DFT results

monoclinic HgSnS in P2₁/m was studied in Boltzmann transport at a constant relaxation time (r²SCAN's bands fitted to HSE06's, with spin-orbit coupling), where its maximum n-type power factor at 600 K (τ = 10 fs) equals 37.0 μW/(cm K²), its peak thermoelectric power factor (PF) for electrons along the most favorable axis at 600 K with a constant relaxation time of 10 fs equals 58.3 μW/(cm K²), its Seebeck coefficient S at 600 K and zero doping equals 56 μV K⁻¹, its electron conductivity effective mass m*_c (n = 10²⁰ cm⁻³, T = 600 K) equals 0.29 m_e, its S (n-type, 10²⁰ cm⁻³, 600 K, constant τ) equals -32 μV K⁻¹ and its p-type conductivity mass at 600 K and a doping level of 10²⁰ cm⁻³ equals 0.17 m_e.
monoclinic Li₃Ti₃Ta₂Co₅Ge₅ in C2 was studied in Boltzmann transport at a constant relaxation time (r²SCAN's bands fitted to HSE06's, with spin-orbit coupling), where its maximum n-type power factor at 600 K (τ = 10 fs) equals 21.5 μW/(cm K²), its peak thermoelectric power factor (PF) for electrons along the most favorable axis at 600 K with a constant relaxation time of 10 fs equals 39.3 μW/(cm K²), its (S²σ)_max for hole doping (CRTA, τ = 10 fs, T = 600 K) equals 42.2 μW/(cm K²), its peak thermoelectric power factor (PF) for holes along the most favourable axis at 600 K with a constant relaxation time of 10 fs equals 63.3 μW/(cm K²), its electron conductivity effective mass at n = 10²¹ cm⁻³ and 600 K equals 2.92 m_e and its Seebeck coefficient at 600 K and an electron concentration of 10²¹ cm⁻³ in the constant relaxation time approximation equals -148 μV K⁻¹.
Within r²SCAN with spin-orbit coupling, RuTe2 in Pa-3 (temperature: 600, doping: 21) is found to have a maximum n-type power factor at 600 K (τ = 10 fs) of 5.5 μW/(cm K²), a peak thermoelectric power factor (PF) for electrons along the most favorable axis at 600 K with a constant relaxation time of 10 fs of 5.5 μW/(cm K²), a conductivity mass for p-type doping of 10²¹ cm⁻³ at 600 K of 3.71 m_e, a (S²σ)_max for hole doping (CRTA, τ = 10 fs, T = 600 K) of 47.9 μW/(cm K²) and a peak thermoelectric power factor (PF) for holes along the most favourable axis at 600 K with a constant relaxation time of 10 fs of 47.9 μW/(cm K²).
IOCl in R-3 was studied in Boltzmann transport at a constant relaxation time (r²SCAN's bands fitted to HSE06's, with spin-orbit coupling), where its maximum n-type power factor at 600 K (τ = 10 fs) equals 17.2 μW/(cm K²), its peak thermoelectric power factor (PF) for electrons along the most favorable axis at 600 K with a constant relaxation time of 10 fs equals 17.9 μW/(cm K²), its (S²σ)_max for hole doping (CRTA, τ = 10 fs, T = 600 K) equals 11.5 μW/(cm K²), its peak thermoelectric power factor (PF) for holes along the most favourable axis at 600 K with a constant relaxation time of 10 fs equals 24.4 μW/(cm K²), its electron conductivity effective mass at n = 10²¹ cm⁻³ and 600 K equals 2.06 m_e and its Seebeck coefficient at 600 K and an electron concentration of 10²¹ cm⁻³ in the constant relaxation time approximation equals -84 μV K⁻¹.
Within Boltzmann transport at a constant relaxation time (r²SCAN's bands fitted to HSE06's, with spin-orbit coupling), rhombohedral SrCdO₂ in R3̄m (temperature: 600, bands: hse06, doping: 21) is found to have a maximum n-type power factor at 600 K (τ = 10 fs) of 6.2 μW/(cm K²), a peak thermoelectric power factor (PF) for electrons along the most favorable axis at 600 K with a constant relaxation time of 10 fs of 6.4 μW/(cm K²), a peak σS² along the most favorable axis relative to σS² along the least favorable axis at equal n-type doping (600 K) of 1.1, a p-type Seebeck coefficient S (CRTA, p = 10²¹ cm⁻³, T = 600 K) of 294 μV K⁻¹, a conductivity mass for p-type doping of 10²¹ cm⁻³ at 600 K of 1.48 m_e and a N_v*K* (p = 10²¹ cm⁻³, T = 600 K) of 18.9.
ZnAl2GeN4 in I-4 (temperature: 600, doping: 21) was studied in r²SCAN with spin-orbit coupling, where its maximum n-type power factor at 600 K (τ = 10 fs) equals 5.9 μW/(cm K²), its peak thermoelectric power factor (PF) for electrons along the most favorable axis at 600 K with a constant relaxation time of 10 fs equals 6.1 μW/(cm K²), its conductivity mass for p-type doping of 10²¹ cm⁻³ at 600 K equals 1.66 m_e, its (S²σ)_max for hole doping (CRTA, τ = 10 fs, T = 600 K) equals 87.5 μW/(cm K²) and its peak thermoelectric power factor (PF) for holes along the most favourable axis at 600 K with a constant relaxation time of 10 fs equals 109.4 μW/(cm K²).
alpha-GeTe in R3m was studied in Boltzmann transport at a constant relaxation time (r²SCAN's bands fitted to HSE06's, with spin-orbit coupling), where its maximum n-type power factor at 600 K (τ = 10 fs) equals 176.3 μW/(cm K²), its peak thermoelectric power factor (PF) for electrons along the most favorable axis at 600 K with a constant relaxation time of 10 fs equals 186.0 μW/(cm K²), its (S²σ)_max for hole doping (CRTA, τ = 10 fs, T = 600 K) equals 57.1 μW/(cm K²), its peak thermoelectric power factor (PF) for holes along the most favourable axis at 600 K with a constant relaxation time of 10 fs equals 69.9 μW/(cm K²), its Seebeck coefficient S at 600 K and zero doping equals 2 μV K⁻¹ and its electron conductivity effective mass at n = 10²¹ cm⁻³ and 600 K equals 0.25 m_e.
cubic Na₃P in Fm3̄m (temperature: 600, bands: hse06, doping: 21) was studied in Boltzmann transport at a constant relaxation time (r²SCAN's bands fitted to HSE06's, with spin-orbit coupling), where its maximum n-type power factor at 600 K (τ = 10 fs) equals 3.8 μW/(cm K²), its peak thermoelectric power factor (PF) for electrons along the most favorable axis at 600 K with a constant relaxation time of 10 fs equals 3.8 μW/(cm K²), its peak σS² along the most favorable axis relative to σS² along the least favorable axis at equal n-type doping (600 K) equals 1.0, its p-type Seebeck coefficient S (CRTA, p = 10²¹ cm⁻³, T = 600 K) equals 191 μV K⁻¹, its conductivity mass for p-type doping of 10²¹ cm⁻³ at 600 K equals 1.33 m_e and its N_v*K* (p = 10²¹ cm⁻³, T = 600 K) equals 6.1.